Calculated properties

rhombohedral ZnInGaO<sub>4</sub> in R3m, gallium-site yttrium, ordered supercell, charge state 0, isotropic average by r2SCAN + T-matrix and Boltzmann transport (remark: this method missed its lab check; the real, disordered material conducts heat much less well) => phononic thermal conductivity at 300 K with 1 × 10¹⁷ defects per cubic centimeter 24.8 W/(m K), κ<sub>ph</sub> (T = 300 K, n<sub>def</sub> = 1 × 10¹⁸ cm⁻³) 24.7 W/(m K), phononic thermal conductivity at 300 K with 1 × 10¹⁹ defects per cubic centimetre 24.4 W/(m K), lattice thermal conductivity (LTC) with 1 × 10^20 defects/cm^3 at T = 300 K 22.3 W/(m K), 300 K lattice thermal conductivity at a defect density of 1E21 cm-3 16.0 W/(m K)
amorphous SiO<sub>2</sub> with 4.1 OH/nm², reaction O-H* + MoO2Cl2 → O-MoO2Cl* + HCl at a full inhibitor layer of 1,3-dimethylimidazol-2-ylidene (bound by IMe + H* → C5H9N2*; 0.7 per nm²), at a gas pressure of 10 Pa, in a 1.45 nm² simulation cell by transition-state theory on ωB97M-V//r2SCAN+rVV10 (remark: not checked against measurements; includes a rearrangement of the surface; one patch of a glass that a learned potential made; the slab has a lower form; with estimated vibrations) => log10 of the net rate per site in s⁻¹ at 250 °C, ignoring competing reactions 0.3, log10 of the net rate per site in s⁻¹ at 400 °C, ignoring competing reactions 1.1, log10 of the net rate per site in s⁻¹ at 550 °C, ignoring competing reactions 0.8